{"formula": "methylated amorphous SiO2 (a model of SiOCH), with 2.8 Si-CH3 and 1.4 OH per nm²", "case": "bis(N,N'-diisopropylacetamidinato)manganese adsorbed on a full inhibitor layer of (dimethylamino)trimethylsilane (bound by SiMe3(NMe2) + H* → SiC3H9* + C2H7N; 0.7 per nm²), 1.45 nm² cell, gas at 10 Pa", "xc": "transition-state theory on ωB97M-V//r2SCAN+rVV10", "remark": "not checked against measurements; one patch of a glass that a learned potential made; the slab may have a lower form; with estimated vibrations", "common logarithm of the fraction of sites occupied by the intact molecule at equilibrium at 250 °C, disregarding reactions": -6.0}
{"formula": "amorphous HfO2 with 6.7 OH per nm²", "case": "HfI4 adsorbed on a full inhibitor layer of (dimethylamino)trimethylsilane (bound by SiMe3(NMe2) + H* → SiC3H9* + C2H7N; 2.5 per nm²), less one molecule per cell,, 1.19 nm² cell, gas at 10 Pa", "xc": "transition-state theory on rev-vdW-DF2//r2SCAN+rVV10", "remark": "not checked against measurements; it binds more strongly between the inhibitors; one patch of a glass that a learned potential made; with estimated vibrations", "common logarithm of the fraction of sites occupied by the intact molecule at equilibrium at 250 °C, disregarding reactions": -5.0}
{"formula": "bare Ru(0001)", "case": "H2 adsorbed on a full inhibitor layer of 1-hexyne (bound by BuCCH → C6H9* + ½ H2; 6.3 per nm²), 1.57 nm² cell, gas at 10 Pa", "xc": "transition-state theory on rev-vdW-DF2//r2SCAN+rVV10", "remark": "r2SCAN+rVV10 missed its lab check on layers' densities and losses", "common logarithm of the fraction of sites occupied by the intact molecule at equilibrium at 250 °C, disregarding reactions": -6.8}
{"formula": "bare W(110)", "case": "tetrakis(dimethylamido)hafnium adsorbed on a full inhibitor layer of octylphosphonic acid (bound by OctPO3H2 → PC8H18O3* + ½ H2; 5.4 per nm²), less one molecule per cell,, 1.48 nm² cell, gas at 10 Pa", "xc": "transition-state theory on optB88-vdW//r2SCAN+rVV10", "remark": "not checked against measurements; the reference layer relaxed to a lower form; with estimated vibrations", "common logarithm of the fraction of sites occupied by the intact molecule at equilibrium at 250 °C, disregarding reactions": -9.0}